Calculated properties

With r²SCAN, we obtain for O at a vacancy of Au near Au on Al's site in AuAl2 (gold dialuminide) in Fm-3m a distance from the O defect atom to the nearest Au site of the perfect lattice of 1.39 Å.